CuTe₂Zn in P3m1, No. 156; SevenNet-l3i5 (machine-learned potential) (remark: without LO-TO splitting); top optical phonon 166 cm⁻¹